Simulation summary

r²SCAN+rVV10 gives C$_7$H$_3$NO$_4$Pb (P2$_1$/c) a modulus of hydrostatic compression of 21.8 GPa. DFT-r2SCAN gives Zn$_3$MgSr$_3$ (Cmcm) a modulus of hydrostatic compression of 28.0 GPa. r²SCAN+rVV10 gives Bi$_2$Ba$_3$Te$_2$S$_4$ (R$\bar{3}$m) a modulus of hydrostatic compression of 35.7 GPa. DFT-r2SCAN predicts that Ti$_3$Bi$_2$Sm$_2$O$_{12}$ (I4/mmm) has a modulus of hydrostatic compression of 143 GPa.